DFT results

formula & symmetry & system & functional & remark & result \\
\hline
PtPd3Te4Se4 & P3m1 & Cl substituting for Se (site 2 of 4), 1 in 12 & DFT (PBE) & - & density of states within about 0.4 eV of the Fermi level 0.423 states/eV per atom \\
Li2VCoP2 & P-4m2 & - & r2SCAN meta-GGA & - & density of states within about 0.4 eV of the Fermi level 0.445 states/eV per atom; spin polarisation near the Fermi level -2.44 %; largest spin moment on one atom 1.238 μB \\
Li2MnCoP2 & P-4m2 & - & DFT (PBEsol) & - & density of states within about 0.4 eV of the Fermi level 0.524 states/eV per atom \\
Ti3WAl8 & Amm2 & neutral Al-on-Ti antisite (site 3 of 3), 36-atom cell & DFT-LDA & - & density of states within about 0.4 eV of the Fermi level 0.536 states/eV per atom \\
cubic Laves phase NaAu2 & - & substitutional platinum on the gold site, 25% Pt substitution & DFT-LDA & - & density of states within about 0.4 eV of the Fermi level 0.295 states/eV per atom \\
Mg10InAs & Amm2 & - & PBE+D3(BJ) & - & density of states within about 0.4 eV of the Fermi level 0.400 states/eV per atom \\
Ti7NbN8 & C2/m & neutral nitrogen monovacancy (site 3 of 4), 32-atom simulation cell & r2SCAN meta-GGA & - & density of states within about 0.4 eV of the Fermi level 0.407 states/eV per atom \\
WMoGe2Si2 & Amm2 & - & r2SCAN+SOC & - & density of states within about 0.4 eV of the Fermi level 0.148 states/eV per atom \\
TiMoS4 & P-6m2 & - & DFT-LDA & doubtful & density of states within about 0.4 eV of the Fermi level 0.233 states/eV per atom \\
HfZr2W3N6 & P3 & - & rSCAN & - & density of states within about 0.4 eV of the Fermi level 0.155 states/eV per atom \\
HfTi4N5 & R-3m & neutral N vacancy (site 2 of 3), 40-atom cell & r2SCAN meta-GGA & - & density of states within about 0.4 eV of the Fermi level 0.398 states/eV per atom \\
MoSiC2 & P63mc & - & DFT (PBE) & doubtful: the average over energy may be far from the value at the Fermi level itself, and can even change the other way & density of states within about 0.4 eV of the Fermi level 0.510 states/eV per atom \\